Computed values

alpha-Al2O3 (R-3c), Ga on Al's site, charge +1, spin 1/2, about C1 symmetry, nucleus: Al with 6 O at 1.84 to 1.96 Å, 1.93 Å from the atom with the most spin / HSE06 (remark: the isotropic part lacks core polarization) / isotropic component of the aluminum-27 hyperfine interaction -13.1 MHz / ²⁷Al dipolar hyperfine coupling b (A∥ = a_iso + 2b) 0.82 MHz
wurtzite AlN (P6_3mc, #186), defect pair of an interstitial H atom and substitutional O on the N site (H(i)–O(N)), charge +1, spin 1/2, about Cs symmetry, nucleus: Al with 4 N at 1.88 to 1.90 Å, 3.96 Å from the atom with the most spin, mean of 2 alike / HSE06 (remark: this charge is never the stable one; the isotropic part lacks core polarization) / isotropic component of the aluminum-27 hyperfine interaction 27.0 MHz / ²⁷Al dipolar hyperfine coupling b (A∥ = a_iso + 2b) 3.18 MHz